Computed values

Task: estimate the HSE result for a Hf_Pb center in orthorhombic PbO₂ (space group Pnma) (1 of 8 replaced) (remark: doubtful: the average over energy may be far from the value at the Fermi level itself, and can even change the other way).
Answer: electronic DOS in a window of about ±0.4 eV centered on the Fermi energy 0.026 states/eV per atom

Task: estimate the r²SCAN result for orthorhombic Cr₂CuN (space group Pmmn) (remark: doubtful: the average over energy may be far from the value at the Fermi level itself, and can even change the other way).
Answer: electronic DOS in a window of about ±0.4 eV centered on the Fermi energy 0.754 states/eV per atom

Task: estimate the HSE result for tetragonal Sc₂LiGa₂ (space group P4/mbm).
Answer: cell volume per atom 19 A^3/atom

Q: What does PET-OMat-S (machine-learned potential) give for the (100) β-NiAs₂ surface (film thickness 9.5 Å)?
A: The E_surf is 1.2 J/m².

Task: estimate the optB88-vdW result for a Ce_Ti center (6-fold site) in epsilon-TiO (x_Ce = 16.7%) (remark: doubtful: the average over energy may be far from the value at the Fermi level itself, and can even change the other way).
Answer: electronic DOS in a window of about ±0.4 eV centered on the Fermi energy 0.469 states/eV per atom

Q: What does EAM (force field) give for monoclinic Fe₂PtCoNi₅ (space group Cm)?
A: The cell volume per atom is 11 A^3/atom.

Q: What does GGA-PBEsol give for the (11-20) trigonal TiNbCAs surface (space group P-3m1) (film thickness 8.1 Å)?
A: The E_surf is 2.5 J/m².

Q: What does r2SCAN+rVV10 give for the (010) monoclinic Ca₂CoTeO₆ surface (space group P2₁/c) (film thickness 5.6 Å)?
A: The E_surf is 1.4 J/m².

Task: estimate the HSE result for monoclinic Mg₃Au₂In₄ (space group C2/m).
Answer: cell volume per atom 23 A^3/atom

Task: estimate the HSE result for a neutral Cᵢ center in orthorhombic Y₄Zn₃Al (space group Pmmm) (relative to the pure elements, supercell of 32 atoms) (remark: doubtful: it includes the strain energy of another functional's geometry).
Answer: defect formation enthalpy ΔH_f -0.1 eV

Q: What does r2SCAN+D3(BJ) give for a Cu_Ni center in O1-NiO₂ (space group P-3m1) (1 of 9 replaced)?
A: The theoretical largest gap near E_F is 0.228 eV and the theoretical energy gap between occupied and unoccupied states is 0.000 eV.

Q: What does r2SCAN+rVV10 give for N substituting for O in MoOCl3 (space group C2) (1 in 6)?
A: The lattice parameter a is 12.15 angstrom, the b-axis length is 3.936 angstrom, the lattice parameter c is 10.61 angstrom, the mean dopant–nearest-neighbour distance is 1.662 angstrom and the atomic volume change ΔΩ/Ω_0 is 0.335 %.

Task: estimate the r2SCAN+SOC result for a neutral Pt-on-Au antisite in Ca2PtAuN (space group P4/mmm) (30-atom cell, from the pure elements).
Answer: defect formation enthalpy ΔH_f 0.1 eV

Task: estimate the MACE-MPA-0 (machine-learned potential) result for tetragonal RhIn₂ (space group I4/mcm) (remark: without LO-TO splitting).
Answer: highest phonon wavenumber at q = 0 (without LO–TO splitting) 190 cm^-1

Q: What does r²SCAN give for a Sn_Sb center in tetragonal AgCu₂SbSe₄ (space group I-42m) (1 of 4 replaced)?
A: The lattice parameter a is 5.829 angstrom, the lattice parameter c is 11.34 angstrom, the average distance from the impurity site to the 4 nearest atoms is 2.568 angstrom and the atomic volume change ΔΩ/Ω_0 is -0.318 %.

Q: What does HISS give for the (100) orthorhombic Ba₂PbF₆ surface (space group Immm) (film thickness 4.3 Å)?
A: The theoretical energy gap is 6.9 eV.

Task: estimate the GGA-PBEsol result for a neutral Ni-on-Au antisite in Ni7Au2 (space group P-31m) (27-atom cell, Au-rich).
Answer: defect formation enthalpy ΔH_f -0.6 eV

Q: What does PET-OMat-S (machine-learned potential) give for orthorhombic RhAg₂Au₆ (space group Immm)?
A: The bulk modulus B is 132 GPa.

Q: What does DFT-LDA give for a Re_In center (3-fold site) in rhombohedral In₃Se₄ (space group R-3m) (1 of 12 replaced)?
A: The electronic DOS in a window of about ±0.4 eV centered on the Fermi energy is 0.333 states/eV per atom.

Task: estimate the v2-sregTM result for Ti2Cu3Ga (space group P2/m).
Answer: net spin moment 0.3 Bohr magnetons per atom

Q: What does r²SCAN give for CaLa2Se4 (space group P2/m)?
A: The lattice parameter a is 7.211 angstrom, the b-axis length is 4.373 angstrom and the lattice parameter c is 7.485 angstrom.

Task: estimate the PBEsol+D3 result for trigonal MgZn₂N₂ (space group P-3m1).
Answer: theoretical lowest direct band-gap energy E_dir 0.373 eV

Q: What does HSE give for an atomically thin sheet of Te₂As₂Se?
A: The E_vac − E_CBM is 4.0 eV.

Task: estimate the OFR2 result for the (010) monoclinic ZnGePAs surface (space group Cc) (film thickness 11.8 Å).
Answer: ionization energy 5.1 eV